compound & symmetry & theory & orientationally averaged effective hole mass (harmonic average) [m_e] \\
\hline
rhombohedral SrCaS$_2$ & #166 & GLLB-SC & 0.642 \\